First-principles data

Task: estimate the r2SCAN result for Al1 Ba1 F6 In1 (space group P3m1).
Answer: mean on site force constant (Ba) 71 N/m, mean on site force constant (In) 49 N/m, mean on site force constant (Al) 380 N/m and mean on site force constant (F) 112 N/m

Task: estimate the r2SCAN result for Ga1 O6 Sc1 Te1 (space group P3̄1c).
Answer: mean on site force constant (Sc) 193 N/m, mean on site force constant (Ga) 295 N/m, mean on site force constant (Te) 772 N/m and mean on site force constant (O) 242 N/m

Task: estimate the r²SCAN+U result for Ba3 Mo1 O9 Sn2 (space group C2/m).
Answer: mean on site force constant (Ba) 111 N/m, mean on site force constant (Sn) 408 N/m, mean on site force constant (Mo) 400 N/m and mean on site force constant (O) 167 N/m

Q: What does r²SCAN+rVV10 give for Na1 P1 Rb2 (space group P6₃/mmc)?
A: The mean on site force constant (Rb) is 30 N/m, the mean on site force constant (Na) is 28 N/m and the mean on site force constant (P) is 45 N/m.

Q: What does r2SCAN give for alpha-Na₂MoO₄?
A: The mean on site force constant (Na) is 58 N/m, the mean on site force constant (Mo) is 965 N/m and the mean on site force constant (O) is 252 N/m.

Q: What does r²SCAN+rVV10 give for Rh2Te2IBr (space group Cm)?
A: The mean on site force constant (Rh) is 200 N/m, the mean on site force constant (Te) is 163 N/m, the mean on site force constant (I) is 87 N/m and the mean on site force constant (Br) is 67 N/m.

Task: estimate the r2SCAN result for triclinic CaSi₂O₅.
Answer: mean on site force constant (Ca) 142 N/m, mean on site force constant (Si) 629 N/m and mean on site force constant (O) 338 N/m

Task: estimate the r²SCAN+rVV10 result for Pb1 Pu1 Rb2 Se4 (space group P2/m).
Answer: mean on site force constant (Rb) 33 N/m, mean on site force constant (Pb) 53 N/m, mean on site force constant (Pu) 151 N/m and mean on site force constant (Se) 69 N/m